Crystal & Symmetry & experiment & Method & Result \\
\hline
SSc3Se3 & Cm, no. 8 & - & r2SCAN meta-GGA & density ρ 4.34 g cm⁻³; energy above the lowest-energy combination of other phases 5 meV atom⁻¹; crystal binding energy relative to isolated atoms 5.26 eV/atom; electronic DOS g(E_F) 0.31 per eV per atom \\
chalcopyrite zinc tin phosphide & - & density 4.52 g/cm³ (chalcopyrite, 298 K, X-ray) & r2SCAN+rVV10 & density ρ 4.57 g cm⁻³; energy above the lowest-energy combination of other phases -32 meV atom⁻¹; crystal binding energy relative to isolated atoms 3.33 eV/atom \\
InMg2N4P & Pmn2_1, no. 31 & - & r2SCAN meta-GGA & density ρ 4.37 g cm⁻³; energy above the lowest-energy combination of other phases 8 meV atom⁻¹; crystal binding energy relative to isolated atoms 4.41 eV/atom \\
PtV7 & Im-3m, no. 229 & - & r2SCAN meta-GGA & density ρ 8.59 g cm⁻³; energy above the lowest-energy combination of other phases 38 meV atom⁻¹; crystal binding energy relative to isolated atoms 5.04 eV/atom; electronic DOS g(E_F) 0.78 per eV per atom \\
Al2B2Co3 & Cmmm, no. 65 & - & r2SCAN meta-GGA & density ρ 6.20 g cm⁻³; energy above the lowest-energy combination of other phases 46 meV atom⁻¹; crystal binding energy relative to isolated atoms 5.16 eV/atom; electronic DOS g(E_F) 0.29 per eV per atom \\
Au3Cd5Rb & Cmcm, no. 63 & - & r2SCAN meta-GGA & density ρ 9.07 g cm⁻³; energy above the lowest-energy combination of other phases 21 meV atom⁻¹; crystal binding energy relative to isolated atoms 2.04 eV/atom; electronic DOS g(E_F) 0.35 per eV per atom \\
Cd6O8Sn & Fm-3m, no. 225 & - & r2SCAN meta-GGA & density ρ 7.44 g cm⁻³; energy above the lowest-energy combination of other phases 15 meV atom⁻¹; crystal binding energy relative to isolated atoms 3.54 eV/atom \\
zinc-blende cadmium selenide & - & density 5.74 g/cm³ (zincblende, 300 K); CdSe (P63mc): cohesive energy 484 kJ/mol (heats of formation) & r2SCAN+rVV10 & density ρ 5.60 g cm⁻³; energy above the lowest-energy combination of other phases -376 meV atom⁻¹; crystal binding energy relative to isolated atoms 2.74 eV/atom \\